DFT results

LDA predicts that Sn₂HgBi₂(001) surface (No. 2) (film 11.5 angstroms in thickness) has a near-Fermi-level density of states (DOS, window half-width ≈ 0.2 eV) of 0.567 states/eV per atom.
r2SCAN+SOC predicts that TiPdGe (P-62m) has a near-Fermi-level density of states (DOS, window half-width ≈ 0.4 eV) of 0.581 states/eV per atom.
r2SCAN-L gives Ag₂GaAl₆(100) surface (No. 12) (film 16.9 angstroms in thickness) (remark: doubtful: it includes the strain energy of another functional's geometry) a surface energy γ of 0.93 J m-2.
MS1 gives Te-site Sb (Sb_Te) in Cd₂HgS₂Te (No. 119) (1 in every 5 substituted) a total spin moment per cell of 1 μ_B and a largest atomic spin magnetic moment of 0.170 μ_B.
HISS gives BaPdGe(001) surface (No. 198) (film 6.7 angstroms in thickness) (remark: doubtful: it includes the strain energy of another functional's geometry) a surface energy γ of 0.85 J m-2.
HSE06 predicts that a (10-10) film of MgLaPd2Ge2 (about 8 Å thick (on the ordered crystal's own axes), with Ni for the outermost Pd) has a calculated band-gap energy of 0.00 eV.
vdW-DF2 gives ScHfPd₆ (No. 123) (remark: doubtful) a near-Fermi-level density of states (DOS, window half-width ≈ 0.4 eV) of 0.284 states/eV per atom.
AM05 predicts that Cu3Au-type PdCu₃ has a near-Fermi-level density of states (DOS, window half-width ≈ 0.4 eV) of 0.401 states/eV per atom.
rev-vdW-DF2 gives HfSeH₂ (No. 166) an electron band mass of 0.46 m0.
HSE06 gives F substituting for O (next to 1 Ge and 2 Ti) in TiGeO4 (Pmmm) (1 in 24) a calculated largest E_g near the Fermi energy of 1.978 eV, a calculated gap between the highest occupied and lowest unoccupied levels of 1.391 eV, a total spin moment per cell of 1 μ_B and a largest atomic spin magnetic moment of 0.544 μ_B.
PBEsol gives Nb-site Zr (Zr_Nb) (next to 3 C and 3 N) in TaNb₂CN₂ (No. 187) (1 in every 16 substituted) a near-Fermi-level density of states (DOS, window half-width ≈ 0.4 eV) of 0.344 states/eV per atom.
HSE06 predicts that the (100) surface of Ba2Ag2CoO2Se2 (I4/mmm) (4.0 Å film) (remark: doubtful: it includes the strain energy of another functional's geometry) has a surface energy γ of 0.64 J m-2.
LDA gives a film with its surfaces parallel to the (0001) planes of MnIr₂Al₄ (slab thickness of about 13 Å, indexed in the ordered cell, Al atoms nearest the surface replaced with Sn) a near-Fermi-level density of states (DOS, window half-width ≈ 0.2 eV) of 0.616 states/eV per atom, a spin polarization near E_F of -17.62 % and a largest atomic spin magnetic moment of 2.693 μ_B.
r2SCAN+rVV10 predicts that Te-site Sb (Sb_Te) in 2H-tungsten ditelluride (1 in every 16 substituted) has an a of 3.557 Å, a length of lattice vector c of 13.97 Å, a ⟨d_NN⟩ (dopant site, 3-fold coordination) of 2.735 Å and a change in average atomic volume of -1.257 %.
r²SCAN predicts that Ba₅Sr₂(11-20) surface (No. 166) (film 10.2 angstroms in thickness) has a surface energy γ of 0.34 J m-2.
r²SCAN predicts that the (110) surface of Fr2ScAgCl6 (Fm-3m) (11.0 Å film) has a VBM depth below vacuum of 6.85 eV.